First-principles data

Q: What does r2SCAN give for Al substituting for Mg (12-fold site) in Mg2Ge (space group P4/nmm) (1 in 16)?
A: The electronic DOS in a window of about ±0.4 eV centered on the Fermi energy is 0.227 states/eV per atom.

Q: What does PBEsol give for a neutral Zn antisite on the Mg site in MgIrZn (space group #12) (36-atom simulation cell)?
A: The electronic DOS in a window of about ±0.4 eV centered on the Fermi energy is 0.557 states/eV per atom.

Q: What does HSEsol give for a neutral Rh antisite on the Ni site in Rh2NiGa3 (space group #123) (24-atom simulation cell)?
A: The electronic DOS in a window of about ±0.4 eV centered on the Fermi energy is 0.291 states/eV per atom.

Q: What does r2SCAN give for a Pb-for-Al substitution in beta1-Cu3Al (space group #225) (1 of 8 replaced)?
A: The electronic DOS in a window of about ±0.4 eV centered on the Fermi energy is 0.267 states/eV per atom.

Task: estimate the HSE06 result for a Fe-for-vanadium substitution in spinel Mg2VO4 (1 of 4 replaced).
Answer: electronic DOS in a window of about ±0.4 eV centered on the Fermi energy 0.006 states/eV per atom, cell spin magnetic moment 7 μ_B and largest local spin magnetic moment μ_spin 4.019 μ_B

Q: What does vdW-DF3-opt2 give for Zr4C3P (space group #194)?
A: The electronic DOS in a window of about ±0.4 eV centered on the Fermi energy is 0.228 states/eV per atom.

Task: estimate the LDA result for a neutral Fe monovacancy (4-fold site) in MgFe6P4 (space group #187) (33-atom simulation cell) (remark: doubtful: the average over energy may be far from the value at the Fermi level itself, and can even change the other way).
Answer: electronic DOS in a window of about ±0.4 eV centered on the Fermi energy 1.011 states/eV per atom

Q: What does LDA give for a Pb-for-Ge substitution (site 1 of 2) in Pd2Ge (space group #157) (1 of 9 replaced)?
A: The electronic DOS in a window of about ±0.4 eV centered on the Fermi energy is 0.249 states/eV per atom.

Q: What does PBEsol give for Ta3In2Se6 (space group #5)?
A: The electronic DOS in a window of about ±0.4 eV centered on the Fermi energy is 0.317 states/eV per atom.

Task: estimate the HSE03 result for Ta5BGe3 (space group #193).
Answer: electronic DOS in a window of about ±0.4 eV centered on the Fermi energy 0.367 states/eV per atom

Q: What does PBEsol give for a neutral Ru-on-Zr antisite (14-fold site) in Zr6RuTe2 (space group P31m) (27-atom cell)?
A: The electronic DOS in a window of about ±0.4 eV centered on the Fermi energy is 0.805 states/eV per atom.

Q: What does PBEsol give for Zn substituting for Cu in TiAgCu4 (space group F-43m) (1 in 16)?
A: The electronic DOS in a window of about ±0.4 eV centered on the Fermi energy is 0.573 states/eV per atom.

Q: What does LDA give for a Cd-for-Al substitution (site 3 of 3) in Sc6InAl5 (space group #12) (1 of 10 replaced)?
A: The electronic DOS in a window of about ±0.4 eV centered on the Fermi energy is 0.591 states/eV per atom.

Task: estimate the r2SCAN+rVV10 result for Ta3W2Mo (space group #156).
Answer: electronic DOS in a window of about ±0.4 eV centered on the Fermi energy 0.706 states/eV per atom

Task: estimate the r2SCAN result for a neutral Cu antisite on the Ga site (5-fold site) in Y2Pd4CuGa3 (space group #115) (40-atom simulation cell).
Answer: electronic DOS in a window of about ±0.4 eV centered on the Fermi energy 0.482 states/eV per atom

Q: What does HSE06 give for a neutral N monovacancy in Ti4Si2CN (space group #164) (32-atom simulation cell)?
A: The electronic DOS in a window of about ±0.4 eV centered on the Fermi energy is 0.363 states/eV per atom.

Task: estimate the HSE06 result for CaY2HfP4 (space group P2/m).
Answer: electronic DOS in a window of about ±0.4 eV centered on the Fermi energy 0.092 states/eV per atom

Q: What does PBEsol give for an Al-for-Ge substitution (site 2 of 7) in Sn3Ge7Si6 (space group #8) (1 of 14 replaced)?
A: The electronic DOS in a window of about ±0.4 eV centered on the Fermi energy is 0.114 states/eV per atom.

Task: estimate the optB88-vdW result for a neutral Pd antisite on the Mg site in MgPd4In3 (space group #139) (32-atom simulation cell).
Answer: electronic DOS in a window of about ±0.4 eV centered on the Fermi energy 0.360 states/eV per atom

Q: What does PBEsol give for a neutral Ga antisite on the P site in FrGaP (space group #71) (30-atom simulation cell)?
A: The electronic DOS in a window of about ±0.4 eV centered on the Fermi energy is 0.255 states/eV per atom.

Q: What does GFN1-xTB (tight binding) give for a P-for-Se substitution (site 3 of 5) in Ti3Se5 (space group #2) (1 of 20 replaced)?
A: The electronic DOS in a window of about ±0.4 eV centered on the Fermi energy is 2.429 states/eV per atom.

Task: estimate the r2SCAN-L result for a neutral Y monovacancy in Y2Pd6B (space group #225) (36-atom simulation cell).
Answer: electronic DOS in a window of about ±0.4 eV centered on the Fermi energy 0.389 states/eV per atom

Q: What does r2SCAN give for Sc3HfSn2C2 (space group P3m1)?
A: The electronic DOS in a window of about ±0.4 eV centered on the Fermi energy is 0.317 states/eV per atom.

Task: estimate the r2SCAN result for La2CoAuC (space group #123).
Answer: electronic DOS in a window of about ±0.4 eV centered on the Fermi energy 0.570 states/eV per atom, Hill-averaged shear modulus G_H 40.47 GPa, isotropic Young's modulus in the Voigt–Reuss–Hill (VRH) scheme 107.0 GPa, stiffness matrix element C11 174.0 GPa, stiffness matrix element C12 57.76 GPa and stiffness matrix element C13 44.38 GPa